Pd2Si [P-62m], Ca_Pd center, energetically preferred site among the inequivalent ones | r²SCAN | q_Bader(Ca): 1.34 e | local magnetic moment on Ca: 0 Bohr magnetons | Ω_rel: 10.4 Å^3 | shortest Ca-Pd interatomic distance: 2.81 Å | shortest Ca-Si interatomic distance: 2.90 Å
TiRu [Pm-3m], lanthanum diffusing by the vacancy mechanism, starting from La_Ru + V_Ru, lowest-energy pair with La moved to the Ti site | RPBE on r2SCAN geometries (remark: not checked against measurements; a structure wasn't relaxed in its final electronic state; may not be converged with the cell's size; the host rearranges differently round the pair and the lone vacancy) | vacancy–solute binding energy, positive for attraction: 1.34 eV
Mg monomer at a close-packed step on Al(100) | RPBE (remark: the same calculation in r2SCAN+rVV10 missed its lab check on metal adatoms) | adatom binding energy at the foot of the step, relative to the free atom (negative if bound): -1.258 eV
(21-31) twin boundary in hcp Ru with Ag solute, one segregated atom for every 0.93 nm² of boundary | r²SCAN (remark: only its sign was checked against measurements; the host has moments that may be an artifact) | free-surface minus interface segregation energy per solute atom (Rice-Wang, negative = embrittling), with the most stable site on either fracture surface: -1.63 eV | change in ideal work of separation per area, solute in its most stable free-surface site on either side: -0.28 J m⁻²
S/Pd(100) (single adatom) | GGA-PBEsol | shortest adatom–Pd bond length at the global-minimum site: 2.28 Å | adsorption height at the most stable site, measured from the clean surface's topmost atom: 1.20 Å | q_Bader at the most stable adsorption site: -0.17 e | absolute Hirshfeld spin moment of the adatom at its most stable site: 0.00 Bohr magnetons
fivefold site on the (100) surface of ScF3, reaction Sc* + F* + CF3COOH(g) → Sc(CF3COO)* + HF(g) at a top Sc atom (originally bonded to 5 F), surface area of 1.62 nm² per cell | HSE06-D3(BJ)//r2SCAN+rVV10 (remark: not checked against measurements; includes a rearrangement of the surface) | energy change on ligand uptake: -0.74 eV
YF3(010) surface, reaction Y* + 3 F* + HBr(g) → Y vacancy + YF2Br(g) + HF(g) at a top Y atom (originally bonded to 8 F), surface area of 1.66 nm² per cell | RPBE//r2SCAN+rVV10 (remark: r2SCAN+rVV10 missed its lab check on which materials etch) | overall reaction energy, normalized per atom removed: 3.51 eV
O vacancy in a stack of monoclinic HfO2(010) sandwiched between Mo(110) electrodes, monoclinic HfO2 region, 4.1 Å away from the last atomic plane of the electrode at interface 2, bonded to 4×Hf, 9.4×10¹³ cm⁻² | r²SCAN (remark: one site in one model; only metastable here) | ΔN_Bader of the electrode due to the defect (positive for electrons gained): 0.03 | closest Hf-Hf approach across the vacancy: 3.29 Å
V_N near the Al0.25Ga0.75N/GaN(0001) interface, with the Al0.25Ga0.75N pseudomorphic, 4.2 Å into the GaN from interface 1, the Ga face, (0001), of GaN against Al0.25Ga0.75N, total charge +2, reaction: H in the N vacancy → the vacancy + H on a nearby anion | HSE (remark: one path at one site in one model; not checked against measurements) | barrier for the forward reaction: 2.40 eV
CdI2-type HfS2, Ru_i center | r2SCAN+rVV10 with HSE06 band edges (remark: a lower state may be missing; a charge may not be stable; such peaks were too low in GaN) | PL band maximum ħω_max for radiative capture of a VBM hole in charge state +1: 1.16 eV
bare (10-10) facet of hexagonal wurtzite ZnO, F atom (in F5Mo; bonded to Mo; F-Mo 1.83 Å) of reacted MoF6 (split into F5MoO (with O from the slab, on Zn) and F (on Zn)), surface concentration Γ = 0.75 nm⁻² | PBEsol ΔSCF on r2SCAN+rVV10 geometries (remark: its lab check passed, but had no case like this; other products may be lower; less sure, as electrons probably drifted into a level that the hole pulls down) | E_B(F 1s) (adsorbate-free surface E_vac = 0, calibrated to one experimental line): 690.90 eV
silylation channel of the gas-phase CuI + SiH2Cl2 reaction leading to Cu(SiHCl2) + HI | ωB97M-V//ωB97X-D3(BJ) | Eckart tunneling coefficient of the highest-lying transition state at 100 °C: 1 | Eckart tunneling coefficient of the highest-lying transition state at 200 °C: 1 | Eckart tunneling coefficient of the highest-lying transition state at 300 °C: 1 | Eckart tunneling coefficient of the highest-lying transition state at 400 °C: 1